crystal, space group, system, method, remark, result
cubic ordered Nb3Se0.25S0.75, Fm-3, -, PBEsol, doubtful: the cell and its end members may not have kept one structure, ΔE_mix vs. Pm-3n Nb3S and Pm-3n Nb3Se 3.335 meV atom⁻¹
Ba2MgBi2, Cmc21, "(110) surface, 4.8 Å film", HSEsol, -, conduction band minimum below the vacuum level 2.14 eV
(11-20) hexagonal La2LuScO6 surface, P-6m2, 3.8-Å-thick slab, HSE06, -, IP 5.97 eV
orthorhombic ordered YAs0.75Sb0.25, Cmmm, "Te replacing As (site 1 of 2), 1-in-12 replacement", r²SCAN+SOC, -, density of states within about 0.4 eV of the Fermi energy 0.122 states/eV per atom
CsYCdBr6, P312, -, r2SCAN, -, volume per atom 41.1 Å3/atom
MoCo3Ni4, I4/mmm, "(100) surface, 6.9 Å film", PBEsol, doubtful, net spin moment 0.51 Bohr magnetons per atom
(100) tetragonal LaCoBC surface, P4/nmm, 9.3-Å-thick slab, vdW-DF-cx, -, density of states within about 0.2 eV of the Fermi energy 0.719 states/eV per atom; electron spin polarization in an energy window around E_F -42.05 %; maximum local spin moment 0.620 μB
Hg2ZnSeTe2, Cm, "(010) surface, 4.4 Å film", HSE06, -, IP 5.74 eV
Y6PSe3S2, C2/m, -, PBEsol, -, volume per atom 22.0 Å3/atom
Cs2SrCdCl6, Fm-3m, "neutral Cd-on-Sr antisite, 40-atom cell, from the pure elements", r2SCAN, -, formation energy 4.34 eV
monoclinic K2ScInO4, P2/m, "P replacing O (next to 2 In and 1 Sc), 1-in-16 replacement", PBEsol, -, calculated widest gap in the density of states around E_F 1.743 eV; calculated HOMO-LUMO energy gap ΔE_HL 0.215 eV
hexagonal MgCu6Zn6, P6/mmm, "neutral vacancy on the Zn sublattice (6-fold site), simulation box of 39 atoms", r2SCAN, -, "avg. 1NN radial relaxation around the defect (+ outward, − inward) -0.058 Å; largest displacement of a host atom 0.320 Å"
Sr2SnSbP, Cm, -, PET-OMat-S (machine-learned potential), -, formation energy per atom -0.75 eV/atom
cubic HfAg3S4, P-43m, "Zr replacing Hf, 1-in-4 replacement", r2SCAN, -, a 6.106 Å; average bond length at the dopant site (4 nearest neighbors) 2.419 Å; relative change in volume per atom -0.102 %
hexagonal NpPt3, P63/mmc, "neutral vacancy on the Np sublattice (site 1 of 2), simulation box of 32 atoms", r²SCAN-L, -, density of states within about 0.4 eV of the Fermi energy 0.876 states/eV per atom; electron spin polarization in an energy window around E_F 49.33 %; net μ_spin per cell 20.71 μB; maximum local spin moment 2.986 μB
trigonal Ti6NO, P-31c, "neutral vacancy on the O sublattice, simulation box of 64 atoms", LDA, -, density of states within about 0.4 eV of the Fermi energy 0.780 states/eV per atom
monoclinic Rb2K2RhO4, C2/m, "Pt replacing Rh, 1-in-4 replacement", PBEsol, doubtful, net μ_spin per cell 7 μB; maximum local spin moment 1.357 μB
triclinic FeGe5N6O3, P1, dopants close together, r²SCAN+rVV10, doubtful: it includes the strain energy of another functional's geometry, energy of the pair relative to the two isolated defects -0.656 eV
(11-20) hexagonal Nb4B2SnS surface, P-6m2, 6.6-Å-thick slab, HSE06, -, calculated band-gap energy 0.00 eV
monoclinic MoRuNi, P21/m, -, PET-OMat-S (machine-learned potential), -, bulk modulus K 249 GPa
hexagonal Ti4C3As, P63/mmc, -, PET-OMat-S (machine-learned potential), -, bulk modulus K 198 GPa
orthorhombic Co3Ru3Ni2Cu6, Amm2, -, PBEsol, -, average distance between Ru and its 12 nearest neighbours 2.529 Å
tetragonal YZr2Pt9, P4/mmm, "neutral vacancy on the Pt sublattice (site 1 of 4), 24-atom cell, μ_i = μ_i(pure element)", r2SCAN, -, formation energy 1.95 eV
Ba4SrIn6, P-6m2, "Al substituting for In (10-fold site), 1 in 18", HSE06, -, substitution energy 0.49 eV